Simulation summary

MgCdSn2O6 (Pm); r2SCAN; mean distance from Cd to its 5 nearest neighbours: 2.236 Å; mean distance from Mg to its 5 nearest neighbours: 2.084 Å